DFT results

With HSE06 ΔSCF on r²SCAN geometries, we obtain for an O atom (neighbours Zn at 1.88 Å (which has 3 O), Zn at 1.93 Å (4 O), In at 2.01 Å (4 O); 3.39 Å from the defect) at an O vacancy (charge +2; the missing O was bonded to 2 In and 1 Zn; nearest metals Zn at 2.8 Å, In at 2.9 Å, Zn at 3.2 Å, In at 3.3 Å and Ga at 3.6 Å) in low-density amorphous structure of InGaZnO<sub>4</sub> at 5.53 grams per cubic centimetre (remark: not checked against measurements; a learned potential made the glass; without the cell's charged background, about 0.2 eV higher per unit of positive charge) a core-level O 1s binding-energy shift (relative to its element's mean in the defect-free film) of -0.08 eV.